DFT results

[ωB97M-V//r²SCAN+rVV10] HfF4(-111), reaction Hf(acac)* + 3 F* → Hf vacancy + HfF3(acac)(g) at a top Hf atom (originally bonded to 6 F), periodic surface cell, 1.78 nm² in area (remark: not checked against measurements): E_des(etch product) = 3.53 eV
[PBEsol ΔSCF on r²SCAN+rVV10 geometries] bare Pt(111), C atom (in C2H5Al; bonded to 2 H, C and Al) of reacted AlEt3 (split into C2H5Al (on Pt) and 2 × C2H5 (on Pt)), coverage 0.94 per nm² (remark: not checked against measurements; other products may be lower): core-level C 1s binding-energy shift (relative to C bonded to 2 H, C and Al in gaseous AlEt3, after adding the adsorbate-free surface's work function) = -0.19 eV
[r²SCAN on HSE06 geometries] HZO [Pc], Mg_Hf-V_O, polar orthorhombic phase, Hf and Zr in alternate (001) planes, charge -1, spin 1/2, on the O site with 2 Hf and 1 Zr at a mean 2.11 Å, about C1 symmetry, nucleus: O with 2 Hf at 2.09 to 2.33 Å and 2 Zr at 2.16 to 2.23 Å, 2.23 Å from the atom with the most spin (remark: in a test radical the isotropic part was over 25% off the all-electron value): ¹⁷O Fermi contact term = -16.4 MHz, anisotropic part b of the ¹⁷O hyperfine interaction (A∥ = a_iso + 2b) = -4.57 MHz
[harmonic transition-state theory on RPBE//rev-vdW-DF2] H2O* → OH* + H* on Ru(0001) at a TMM precoverage of 2.9 nm⁻², 1.02 nm² cell, tmm: trimethylenemethane: log10 of the forward rate constant in s⁻¹ at 200 °C = -1.1, log10 of the forward rate constant in s⁻¹ at 300 °C = 0.8, log10 of the forward rate constant in s⁻¹ at 400 °C = 2.1, lg(k_rev/s⁻¹) at 300 °C, site-normalised, unit coverages = 5.7, log10 of the unblocked reaction probability per gas-surface encounter at 300 °C (no blocking by the layer) = -12.7
[r²SCAN+rVV10] Ni2 adsorbed on single-layer 1T-PtSe2 (remark: this method missed its lab check; reactions weren't searched for, so a lower one may exist): relative energy of the surface-bond-cleaving geometry versus the lowest-lying intact geometry = -1.05 eV
[r²SCAN+rVV10//rev-vdW-DF2] Mo(CO)5 adsorbed on Si-terminated Mo5Si3(110) (remark: the same calculation in rev-vdW-DF2 missed its lab check; a ligand is bound by another atom than usual): formation energy w.r.t. Mo(s) + CH4(g) + H2O(g) + H2(g) = 8.85 eV
[r²SCAN+rVV10] bare β-Si3N4(0001), band of the rock of CH3 bonded to Si (the highest in wavenumber of 3 such; one mode per cell) at the reacting site after the step SiMe3(NMe2) → SiMe3* + NMe2*, 1.5 nm² cell (remark: the product may have lower forms): relative weight of the specified vibration in the band = 75 %
[B3LYP-D4/C-PCM] third transition state in the aqueous cleavage of the Ge-N bond of GeF3-NH2 (a cluster model of the oxidised surface of a nitride of Ge) by water, 3 further explicit waters, in pure water, associative path; at this point: 2 H transfers: Ge–N(leaving group) distance = 1.853 angstrom, magnitude of the imaginary wavenumber = 454 cm⁻¹
[RPBE//rev-vdW-DF2] Ti(N(CH3)2)2Cl2 adsorbed on Al-terminated Al3Ti(110) precovered with 17.1 Al per nm², slab area 1.4 × 10⁻¹⁴ cm² per cell (remark: the same calculation in rev-vdW-DF2 missed its lab check on clean surfaces): adsorption energy ΔE_ads (exothermic negative) = 0.68 eV, adsorption energy relative to that on the clean surface (positive = destabilized) = 0.84 eV
[TASK] 2 H added to a regular Si-Si bond near the interface of SiO2 on Si-strained Si0.75Ge0.25(001), in the Si0.75Ge0.25, 1.5 Å away from interface 1 (remark: one site in one model; one charge is only metastable; the same calculation in HSE06 missed its lab check): defect transition level (+2/+1) above E_V of Si0.75Ge0.25 = -1.92 eV
[HISS] interstitial O near the interface of SiO2 on 4H-SiC(1-100), 1.8 Å into the 4H-SiC from interface 2, bonded to 1 C + 1 Si at charge +2, bonded to 3 Si at charge -2, Fermi level at the VBM of 4H-SiC, against O2 molecules (remark: one site in one model; includes a wider rearrangement of the stack; the defect moves or rebonds away from this site; not checked against measurements): formation energy of the 0 charge state = -1.49 eV
[DFT (r2SCAN)] baddeleyite-type hafnium oxide, La_Hf-Sn_Hf, ground-state structure at each charge state q (remark: the pair may not be bound; not checked against measurements): lowest principal elastic dipole moment at charge -3 and E_F = E_v (positive sign: defect expands the lattice) = 34.6 eV, intermediate principal double-force moment of the defect (elastic dipole, positive = expansive), charge -3, Fermi level at the top of the valence band = 40.8 eV, P_max(q = -3, E_F = E_VBM), largest eigenvalue of the elastic dipole tensor (positive = expansion) = 48.7 eV
[HSE06 on r²SCAN+rVV10 geometries] Ba-doped tetragonal (P42/nmc) Hf0.5Zr0.5O2 with Ba on 3.12% of cation sites and compensating vacancies on 1.56% of O sites, on a (001) polar-phase template at -2% epitaxial strain, in its own energetically favored orientation, one Zr16Hf15BaO63 quasirandom configuration (remark: the same calculation in r2SCAN+rVV10 missed its lab check; the tetragonal cell is distorted, and is tetragonal only on average): ΔE vs. polar Pca21 film = 36.8 meV per formula unit
[HSE06 on r²SCAN geometries] amorphous GaZnO_x (Ga/Zn = 2/1), Ga atom (bonded to 4 O; 3.51 Å from the defect) at an O vacancy with one H 2.8 Å away (charge -1; as H on metal; the missing O was bonded to 2 Ga and 1 Zn; the metals nearest to the vacant site are Ga at 1.5 Å, Ga at 1.5 Å, Zn at 2.6 Å, Ga at 3.5 Å and Zn at 3.5 Å) (remark: such values missed their lab check; a learned potential made the glass; metals trap two of the electrons): ⁷¹Ga QCC (C_Q) = 9.4 MHz
[hybrid DFT (HSE06)] rutile titanium dioxide [P4_2/mnm], Ir_Ti defect, charge +1, spin 1, about D2h symmetry, nucleus: O with 3 Ti at 1.94 to 1.98 Å, 3.56 Å from the atom with the most spin, mean of 4 alike: smallest-magnitude principal value of the ¹⁷O hyperfine tensor = -0.06 MHz, principal component of A(¹⁷O) with the second-largest magnitude = -0.77 MHz, oxygen-17 hyperfine interaction tensor eigenvalue farthest from zero = -1.51 MHz, core contribution to the ¹⁷O Fermi contact term = 0.46 MHz
[rev-vdW-DF2] a bilayer of ZrSSe (Se-Zr-S from the bottom) on HfSe2 in AbC CaB stacking, sites lettered from the bottom, anions in capitals, strained to a common lattice (remark: not checked against measurements): electrostatic potential jump from the vacuum below to the vacuum above = 15.0 mV
[r²SCAN+rVV10] adsorbate-free α-Al2O3(1-102), etch step CF3I(g) → CF3 (on 1 Al and 1 O) + I (on 2 Al) (CF3I breaking its C-I bond), simulation box with 1.22 nm² in-plane area: iodine–carbon separation in the transition state for the bond that breaks = 2.72 angstrom, lower-bound value of the transition structure's imaginary frequency = 284 cm⁻¹
[DFT (r2SCAN)] tantalum [Im-3m], vacancy-trapped bromine, equilibrated vacancies, P_Br2 = 1 bar, provided no compound phase forms (remark: not checked against measurements): log₁₀ solubility of Br (Br/host atomic ratio) at 100 °C = -30.7, log₁₀ solubility of Br (Br/host atomic ratio) at 400 °C = -18.3, log₁₀ solubility of Br (Br/host atomic ratio) at 800 °C = -12.5
[DD-PBE0 on HSE06 geometries] diamond cubic silicon [Fd-3m], Te_Si-F_i, charge 0, spin 1/2, about C3v symmetry, nucleus: F with 1 Si at 1.72 Å, part of the defect, 6.02 Å from the atom with the most spin (remark: the cell is far too small for this state; sensitive to the k-mesh): isotropic ¹⁹F hyperfine coupling constant = 27.5 MHz, anisotropic ¹⁹F hyperfine constant b (A∥ = a + 2b) = 1.76 MHz, integrated spin magnetization in the atom's Voronoi volume = 0.002 electrons
[hybrid DFT (HSE06)] zircon-type hafnium silicate, B_Si-N_O, charge +3, spin 1/2, about C1 symmetry, nucleus: N with 1 O at 1.17 Å, part of the defect and with the most spin: p-projected spin magnetization within the atom's PAW sphere = 0.504 electrons
[PBEsol on HSE06+D3(BJ) geometries] a-HfO2-coated WSe2 monolayer, Se vacancy with added 2 F (charge -1; spin moment 1 μB; 1.3 Å into the monolayer WSe2 from the interface; nearest its centre are F at 1.0 Å, F at 1.4 Å and W at 2.8 Å) in a stack (remark: atoms' shifts narrowly missed their lab check; one small model of the interface): defect-induced initial-state W 4f core-level shift for one atom 2.8 Å from the defect center = 0.18 eV, defect-induced initial-state W 4f core-level shift for one atom 2.9 Å from the defect center = -0.47 eV, defect-induced initial-state W 4f core-level shift for one atom 3.0 Å from the defect center = 0.14 eV, defect-induced initial-state Hf 4f core-level shift for one atom 3.0 Å from the defect center = -0.65 eV, defect-induced Se 3d core-level binding energy shift (initial-state approximation, single atom at 3.1 Å from the defect centre, lower-valued of 2 groups there) = -0.25 eV, initial-state Se 3d BE shift due to the defect for the atom with the higher of 2 distinct values 3.1 Å from its center = -0.13 eV
[DD-RSH-CAM] 2H-molybdenum diselenide, K_Mo defect: shortest K–Se bond length, q = -2 = 2.79 angstrom, off-center distance of the K dopant, charge state -2 = 0.03 angstrom
[r²SCAN with a full core hole] amorphous GaZnO_x (Ga/Zn = 1/5), O atom (neighbours Zn at 1.91 Å (which has 4 O), Zn at 1.99 Å (4 O), Zn at 2.02 Å (4 O), Zn at 2.49 Å (5 O)), defect-free, melt-quenched sample 7, broadened by 1 eV, energy scale aligned to the experimental peak of ZnO (remark: such values missed their lab check; a learned potential made the glass): oxygen K-edge photoabsorption onset (defined by σ reaching 0.25 Mb) = 531.44 eV, normalized first moment of the O K-edge XAS spectrum over 528–548 eV = 538.28 eV, oxygen K-edge absorption peak energy (1st of 3 peaks) = 533.7 eV, O K-edge XAS peak position (peak 2 of 3) = 537.6 eV, energy of the 3rd of 3 peaks in the O K-edge XAS spectrum = 539.7 eV
[HSE06-D3//r²SCAN+rVV10] SiMe3Cl adsorbed on GaN(10-10), with one OH on each top Ga and one H on each top N, undissociated, 1.01 molecules/nm² (remark: not checked against measurements; at best metastable, as a reacted form is lower in r2SCAN+rVV10): adsorbate binding energy E_b (more negative = stronger binding) = -0.59 eV
[rev-vdW-DF2] bare hexagonal La2O3(0001), band of the umbrella of CH3 bonded to Si (3 modes per cell) at the reacting site after the step SiMe3(NMe2) → SiMe3* + NMe2*, computational cell 1.2 nm² in area (remark: such values missed their lab check in r2SCAN+rVV10; the product may have lower forms): intensity-weighted average harmonic wavenumber = 1243 cm⁻¹
[r²SCAN molecular dynamics] aluminum arsenide [F-43m], recoil event initiated on the arsenic sublattice, [0.17 -1 0.01] recoil in a 144-atom cell at 0 K, 4-fold Al coordination, launched 48° from the vector to a bonded neighbour, initial line of flight passing 1.6 Å from the Al atom 4.4 Å ahead: maximum PKA displacement at a recoil energy of 17.2 eV = 6.01 angstrom
[LAK on r²SCAN geometries] a-InGaZnO4 (cooling rate 3 K/ps), O atom (of a hydroxyl; neighbours Zn at 2.10 Å (which has 4 O), In at 2.17 Å (5 O), In at 2.65 Å (6 O); H at 0.974 Å; 0.97 Å from the defect) at interstitial H (charge +1; as a hydroxyl; nearest metals Ga at 2.4 Å, Zn at 2.5 Å, In at 2.6 Å, In at 3.1 Å and Zn at 3.1 Å) (remark: such values missed their lab check; a learned potential made the glass): ¹⁷O quadrupole coupling C_Q (eQV_zz/h) = -5.97 MHz, asymmetry η_Q of the quadrupole coupling tensor = 0.35
[ωB97M-V//r²SCAN+rVV10] LaF3(0001), ligand transfer F* + Al(CH3)3 → CH3* + AlF(CH3)2, which hands CH3 to a top La atom (originally bonded to 9 F; already with 2 CH3 in place of as many F), periodic surface cell, 1.33 nm² in area (remark: not checked against measurements): adsorption energy of the unreacted molecule (negative = exothermic) = -1.58 eV, reaction energy with products still adsorbed, relative to the separated reactants = -0.28 eV
[DFT (r2SCAN)] amorphous In-Ga oxide (In:Ga = 1:5), O atom (bonded to 3 Ga; 3.70 Å from the defect) (the higher in coupling of 2 such) at an O vacancy holding one H (charge -1; as H on metal; the missing O was bonded to 4 Ga; nearest metals Ga at 1.4 Å, Ga at 1.8 Å, Ga at 2.3 Å, Ga at 2.5 Å and Ga at 3.3 Å) (remark: such values missed their lab check; a learned potential made the glass; it may ionize in a larger cell; metals trap two of the electrons, and in HSE06 such forms are almost never as stable as charge +1): ¹⁷O quadrupole coupling C_Q (eQV_zz/h) = 5.82 MHz, asymmetry η_Q of the quadrupole coupling tensor = 0.20
[r²SCAN+rVV10] a-SiO2 (4.1 OH/nm²), Si atom (in C2H8NSi; bonded to 2 H and N, and to O of the surface) of the adsorbed product of the step O-SiH2(NEt2)* → O-SiH2(NHEt)* + CH2=CH2 (earlier: SiH2(NEt2)2 binds at O-H and loses NEt2 as HNEt2), adsorbed at a surface density of 0.69 × 10¹⁴ per cm² (remark: one small patch, and a learned potential made the glass; the surface is metastable, as it has a lower form; the product may have lower forms): internuclear distance of the silicon-hydrogen bond = 1.48 angstrom, internuclear distance of the silicon-nitrogen bond = 1.75 angstrom, Si–O(surf) bond length = 1.63 angstrom, z coordinate relative to the highest non-hydrogen atom of the slab without adsorbate = 0.4 angstrom
[PBE0-D3(BJ)/SMD//B3LYP-D4] the aqueous cleavage of the Si-O bond of Si(CH3)2(OH)-OSi(OH)3 (a cluster model of a low-k organosilicate) by H2F3⁻, 3 further explicit waters, etchant at 1 mol/L, associative path (remark: this method missed its lab check; the change with temperature is unreliable): log10 of the reaction rate per bond in 1/s from the Eyring equation at 80 °C with 1 M etchant = 0.5
[DFT (r2SCAN)] Y-doped polar orthorhombic ZrO2 (Pca2₁) with Y on 12.5% of cation sites and charge-compensating vacancies on 3.12% of O sites, film orientation (001), +2% biaxial strain, single quasi-random Zr28Y4O62 supercell, lowest unconstrained path located for switching 32 formula units (remark: not checked against measurements; a more distorted form of the stress-free polar phase is lower): polarization reversal barrier = 14.5 meV per formula unit